DFT results

Formula; Symmetry; Case; Functional; Static relative permittivity
rhombohedral Mg3Zn2S3Se2; R3m, #160; lattice parameters set to Cd3Zn2S3Se2 values; r²SCAN; 8.1